Computed values

Crystal & Symmetry & Functional & Result \\
\hline
Ti$_{3}$Nb$_{2}$N$_{6}$ & Cmmm, No. 65 & DFT-r2SCAN & surface energy weighted by Wulff facet area fractions 1.24 J/m^2; fraction of the Wulff shape covered by the predominant {hkl} family 45 %; flatness of the equilibrium crystal shape 1.46; elongation of the crystal's equilibrium form 1.21; sphericity of the Wulff shape 0.79; formation energy E$_{f}$ of 5 nm NPs -1.442 eV per atom \\
Sc3SbS6 & C2/m & r2SCAN+rVV10 & surface energy weighted by Wulff facet area fractions 0.50 J/m^2; fraction of the Wulff shape covered by the predominant {hkl} family 35 %; flatness of the equilibrium crystal shape 1.51; elongation of the crystal's equilibrium form 1.07; sphericity of the Wulff shape 0.84; formation energy E$_{f}$ of 5 nm NPs -1.592 eV per atom \\
orthorhombic Cs$_{2}$MoO$_{4}$ & - & r2SCAN+U+rVV10 & surface energy weighted by Wulff facet area fractions 0.33 J/m^2; fraction of the Wulff shape covered by the predominant {hkl} family 27 %; flatness of the equilibrium crystal shape 1.1; elongation of the crystal's equilibrium form 1.03; sphericity of the Wulff shape 0.95; formation energy E$_{f}$ of 5 nm NPs -2.143 eV per atom \\
Rb2MgS3 & P-1 & r2SCAN+rVV10 & surface energy weighted by Wulff facet area fractions 0.36 J/m^2; fraction of the Wulff shape covered by the predominant {hkl} family 23 %; flatness of the equilibrium crystal shape 1.13; elongation of the crystal's equilibrium form 1.23; sphericity of the Wulff shape 0.91; formation energy E$_{f}$ of 5 nm NPs -1.192 eV per atom \\
V$_{5}$O$_{9}$ & C2/c, No. 15 & DFT-r2SCAN & surface energy weighted by Wulff facet area fractions 1.00 J/m^2; fraction of the Wulff shape covered by the predominant {hkl} family 31 %; flatness of the equilibrium crystal shape 1.1; elongation of the crystal's equilibrium form 1.02; sphericity of the Wulff shape 0.93; formation energy E$_{f}$ of 5 nm NPs -2.548 eV per atom \\
KBa$_{3}$Hf$_{2}$TaO$_{10}$ & P4/mmm, No. 123 & DFT-r2SCAN & surface energy weighted by Wulff facet area fractions 0.65 J/m^2; fraction of the Wulff shape covered by the predominant {hkl} family 62 %; flatness of the equilibrium crystal shape 3.04; elongation of the crystal's equilibrium form 1; formation energy E$_{f}$ of 5 nm NPs -3.254 eV per atom \\
Hf$_{2}$Zr$_{7}$InC$_{8}$Sb & R3m, No. 160 & DFT-r2SCAN & surface energy weighted by Wulff facet area fractions 0.51 J/m^2; fraction of the Wulff shape covered by the predominant {hkl} family 85 %; flatness of the equilibrium crystal shape 11.02; elongation of the crystal's equilibrium form 1 \\
TlSc$_{8}$Se$_{3}$S$_{9}$ & P$\bar{3}$m1, No. 164 & DFT-r2SCAN & surface energy weighted by Wulff facet area fractions 0.18 J/m^2; fraction of the Wulff shape covered by the predominant {hkl} family 74 %; flatness of the equilibrium crystal shape 7.33; elongation of the crystal's equilibrium form 1; formation energy E$_{f}$ of 5 nm NPs -1.909 eV per atom \\